Computed values

transition-state theory on HSE06-D3(BJ)//r²SCAN+rVV10 predicts that the reaction O-H* + Hf(MeCp)2Me2 → O-Hf(MeCp)2Me* + CH4 (Hf(MeCp)2Me2 = dimethylbis(methylcyclopentadienyl)hafnium) at a full inhibitor layer of butanethiol (bound by BuSH + OH* → C4H9S* + H2O; 3.3 per nm²), less one molecule per cell, on amorphous HfO2 surface bearing 6.7 OH groups per nm² (surface cell area 1.19 nm², p = 10 Pa) (remark: not checked against measurements; one patch of a glass that a learned potential made; with estimated vibrations) has a k_B T² d ln k/dT for the reaction from the adsorbed state at 250 °C of 0.40 eV, a log10 of the rate constant from the adsorbed state in s⁻¹ at 250 °C of 7.9, a log10 of the back-reaction rate constant in s⁻¹ at 250 °C of -10.5 and a log10 of the reaction probability at 250 °C of -2.1.
r²SCAN+rVV10 predicts that the reaction As-As + H2O → As-OH + H-As of one molecule with one As-As bond in As2Se3 glass (at one 2.57 Å bond picked as typical, with the attacked As bonded to 2 Se and 1 As, and the leaving As to 2 Se and 1 As at angles of 96° and 97° to the bond) (remark: a learned potential made the glass) has a calculated band gap E_g at Γ of the pristine host (no molecule present) of 1.42 eV, a calculated Γ-point band gap of the supercell in the pre-reaction complex of 1.39 eV and a calculated cell bandgap at the Γ point after the reaction of 1.39 eV.
LAK ΔSCF on r²SCAN geometries predicts that an O atom (neighbours Ga at 1.78 Å (which has 4 O), Zn at 1.91 Å (4 O), Zn at 2.03 Å (3 O); 2.67 Å from the defect) at an O vacancy holding one H (charge -1; as H on metal; the missing O was bonded to 1 In, 1 Ga and 2 Zn; nearest metals Zn at 1.8 Å, In at 2.0 Å, Ga at 2.2 Å, Zn at 2.3 Å and In at 3.4 Å) in amorphous InGaZnO4 generated with a cooling rate of 270 K/ps (remark: not checked against measurements; a learned potential made the glass; it may ionize in a larger cell; metals trap two of the electrons, and in HSE06 such forms are almost never as stable as charge +1; includes a lasting rearrangement of the glass; without the cell's charged background, about 0.2 eV higher per unit of positive charge) has an O 1s BE shift vs. mean O BE of the defect-free film of -0.25 eV.
r²SCAN-D4//PBE0-D3(BJ) predicts that the gas-phase reaction Ir(dmap)3 + H2O → Ir(OH)(dmap)2 + Hdmap (dmap: 1-dimethylamino-2-propoxo) (remark: not checked against measurements; the saddle lies below the separated products; the barrier from the reactants' complex may be much higher) has an enthalpy of activation at 298 K (one step, relative to separated reactants) of -4.0 kJ mol⁻¹.